Computed values

Al7Cu5Zr (C2, #5), neutral vacancy on the aluminum sublattice (next to 7 Al, 6 Cu and 1 Zr), 26 atoms per supercell; PBEsol; DOS within ~0.4 eV of EF: 0.307 states/eV per atom
Al2CoHf (Cmcm, #63), (001) surface plane, 13.2 Å slab; HISS; workfunction: 3.97 eV
HfY2P3 (I4/mmm, #139), (110) surface plane, 13.6 Å slab; rMS-RPBEl; workfunction: 3.18 eV
NbWRuCo5 (Pmm2), neutral W-on-Nb antisite, 32-atom cell; HSE12s; DOS within ~0.4 eV of EF: 0.334 states/eV per atom
cubic perovskite BaNbO3 (Pm-3m), Li substituting for Nb, 1 in 8; r2SCAN+D3(BJ)-ATM; energy of substitution: -0.48 eV
Zn5AuPd4 (P4/mmm, #123), neutral zinc-on-gold antisite defect, 40 atoms per supercell; r2SCAN; average nearest-neighbor outward relaxation at the defect site: -0.015 Å; maximum host-atom displacement: 0.023 Å
Al5InP3Sb3 (P3m1, #156), neutral phosphorus-on-aluminum antisite defect (site 4 of 5), 48 atoms per supercell; HSE06; theoretical highest occupied to lowest unoccupied eigenvalue gap: 0.000 eV
B2 AlIr (Pm-3m, #221); LDA; DOS within ~0.4 eV of EF: 0.368 states/eV per atom